Sc2Pt3Al [R-3m] by MACE-MPA-0 (machine-learned potential) → ΔEf -1.11 eV atom⁻¹
LiNbO3-type ZnGeO3 [R3c], +3.6% shear strain between [1-100] and [11-20] by MACE-MPA-0 (machine-learned potential) → total energy per atom referenced to zero strain 4.018 meV per atom, σ_shear 3.599 GPa